Simulation summary

When cubic silver oxide (+1.6% biaxial strain in (110), no Poisson relaxation) is calculated with PBEsol, the strain energy per atom is 4.185 meV atom⁻¹ and the mean biaxial stress (tension positive) is 2.587 GPa. We ran SevenNet-0 (machine-learned potential) on Fe3PtPdNi in Amm2 (ε_[100] = -0.8%, uniaxial) and found that its strain energy per atom is 0.412 meV atom⁻¹ and its uniaxial stress σ (positive in tension) is -1.274 GPa. We ran r2SCAN+D3(BJ) on CdI2-type magnesium iodide (under biaxial strain of -1.6% in the (0001) plane) and found that its strain energy per atom is 3.538 meV atom⁻¹ and its mean biaxial stress (tension positive) is -1.059 GPa. When GaBNP in P-6m2 (under biaxial strain of -1.2% in the (0001) plane) is calculated with PBE+D4, the strain energy per atom is 7.867 meV atom⁻¹ and the mean biaxial stress (tension positive) is -7.513 GPa. When stannite copper cadmium tin sulfide (under biaxial strain of +2.4% in the (001) plane) is calculated with PBEsol, the strain energy per atom is 5.115 meV atom⁻¹ and the mean biaxial stress (tension positive) is 1.702 GPa. We ran r2SCAN on TiSn3S8 in R-3m (ε_[1-100] = +2%, uniaxial) and found that its strain energy per atom is 1.825 meV atom⁻¹ and its uniaxial stress σ (positive in tension) is 1.356 GPa. When zirconium trisulfide in P2_1/m (under biaxial strain of +2% in the (001) plane) is calculated with MACE-MPA-0+D3(BJ) (machine-learned potential), the strain energy per atom is 6.765 meV atom⁻¹ and the mean biaxial stress (tension positive) is 2.542 GPa. When ordered RuGe0.25Si0.75 in R3 (ε_[0001] = -1.2%, uniaxial) is calculated with r2SCAN, the strain energy per atom is 2.129 meV atom⁻¹ and the uniaxial stress σ (positive in tension) is -4.176 GPa. When brookite titanium dioxide (under biaxial strain of +1.6% in the (010) plane) is calculated with Buckingham (force field), the strain energy per atom is 3.223 meV atom⁻¹ and the mean biaxial stress (tension positive) is 3.077 GPa. We ran PET-MAD-S 1.6 (machine-learned potential) on ordered Ga0.5Al0.5N in R3m (under biaxial strain of +1% in the (11-20) plane) and found that its strain energy per atom is 3.011 meV atom⁻¹ and its mean biaxial stress (tension positive) is 4.366 GPa. We ran r2SCAN on ordered InTe0.5S0.5 in Fmmm (under biaxial strain of +2% in the (100) plane) and found that its strain energy per atom is 3.106 meV atom⁻¹ and its mean biaxial stress (tension positive) is 0.830 GPa. We ran PET-OMat-S (machine-learned potential) on Nb4TaVC2N4 in Cm (ε_[100] = -1%, uniaxial) and found that its strain energy per atom is 1.527 meV atom⁻¹ and its uniaxial stress σ (positive in tension) is -4.675 GPa. We ran PBE on Ga2Al4AsPSb4 in P3m1 (under biaxial strain of -0.8% in the (0001) plane) and found that its strain energy per atom is 1.422 meV atom⁻¹ and its mean biaxial stress (tension positive) is -0.998 GPa. We ran PBEsol on rutile-type zirconia in P4_2/mnm (-2.25% biaxial strain in (001), no Poisson relaxation) and found that its strain energy per atom is 19.54 meV atom⁻¹ and its mean biaxial stress (tension positive) is -11.00 GPa. We ran r2SCAN on MgZn5O6 in P3m1 (ε_[1-100] = -1%, uniaxial) and found that its strain energy per atom is 0.439 meV atom⁻¹ and its uniaxial stress σ (positive in tension) is -1.210 GPa. When CCTO (calcium copper titanate) (under biaxial strain of +0.75% in the (111) plane) is calculated with PET-OMat-S (machine-learned potential), the strain energy per atom is 1.274 meV atom⁻¹ and the mean biaxial stress (tension positive) is 2.588 GPa. When Pt2Si3C3Sn2 in P3m1 (+2.4% biaxial strain in (11-20), no Poisson relaxation) is calculated with rVV10 (remark: doubtful), the strain energy per atom is 17.71 meV atom⁻¹. We ran PBE on Sc2InAlN4 in P2/m (+2.25% uniaxial strain along [001], other dimensions held) and found that its strain energy per atom is 6.700 meV atom⁻¹ and its uniaxial stress σ (positive in tension) is 8.617 GPa. When Li7Mg in P-6m2 (under biaxial strain of +1.6% in the (0001) plane) is calculated with MEAM (force field), the strain energy per atom is 1.017 meV atom⁻¹ and the mean biaxial stress (tension positive) is 0.489 GPa. When an isolated sheet of BiSbSe2Te (uniaxially strained by +4% along a shortest lattice vector, transverse dimensions unchanged) is calculated with PBEsol, the strain energy per atom is 8.805 meV atom⁻¹ and the uniaxial stress as force per unit width (positive for tension) is 2.307 N/m. We ran PBE+D3(BJ) on ordered Sn0.8Ge0.2Se2 in P-3m1 (ε_[1-100] = +1.2%, uniaxial) and found that its strain energy per atom is 0.932 meV atom⁻¹ and its uniaxial stress σ (positive in tension) is 1.045 GPa. We ran r2SCAN on ordered Ta0.2Nb0.8N in Amm2 (under biaxial strain of +2.25% in the (001) plane) (remark: doubtful: two programs disagree under PBEsol) and found that its strain energy per atom is 24.63 meV atom⁻¹. We ran PET-MAD-S 1.6 (machine-learned potential) on Cd2V2O7 in C2/m (-3.6% biaxial strain in the (001) plane) and found that its strain energy per atom is 10.15 meV atom⁻¹ and its mean biaxial stress (tension positive) is -3.299 GPa. When ordered Ge0.5Si0.5O2 in P-42_1m (+2% biaxial strain in (001), no Poisson relaxation) is calculated with CHGNet 0.3.0 (machine-learned potential), the strain energy per atom is 10.07 meV atom⁻¹ and the mean biaxial stress (tension positive) is 8.364 GPa. We ran PBEsol on CoNiGeSi in P2_1/m (+2% biaxial strain in (010), no Poisson relaxation) (remark: doubtful) and found that its strain energy per atom is 11.71 meV atom⁻¹. When ordered Sc0.5Ga0.5N in P4/mmm (under biaxial strain of +3% in the (001) plane) is calculated with PBEsol, the strain energy per atom is 19.70 meV atom⁻¹ and the mean biaxial stress (tension positive) is 9.635 GPa. When an isolated sheet of molybdenum diselenide (under an in-plane biaxial strain of -1.5%) is calculated with PBEsol, the strain energy per atom is 7.021 meV atom⁻¹ and the mean in-plane 2D stress (positive = tensile) is -2.263 N/m. We ran PBEsol on NbSi7C8 in P3m1 (+3% biaxial strain in the (0001) plane) and found that its strain energy per atom is 31.17 meV atom⁻¹ and its mean biaxial stress (tension positive) is 14.62 GPa. When CuGaAsCl in Cc (ε_[010] = +1.5%, uniaxial) is calculated with MACE-MPA-0 (machine-learned potential), the strain energy per atom is 0.403 meV atom⁻¹ and the uniaxial stress σ (positive in tension) is 0.338 GPa. When GeTi3O8 in P312 (-4.5% uniaxial strain along [0001], other dimensions held) is calculated with PBEsol, the strain energy per atom is 11.33 meV atom⁻¹ and the uniaxial stress σ (positive in tension) is -3.459 GPa. When TiWO5 in Pmn2_1 (under uniaxial strain of +2% in the [010] direction, other dimensions fixed) is calculated with PBE, the strain energy per atom is 2.159 meV atom⁻¹ and the uniaxial stress σ (positive in tension) is 2.336 GPa. When ordered MoSe0.5Te1.5 in Imm2 (under biaxial strain of -1% in the (010) plane) is calculated with LDA, the strain energy per atom is 2.665 meV atom⁻¹ and the mean biaxial stress (tension positive) is -1.859 GPa.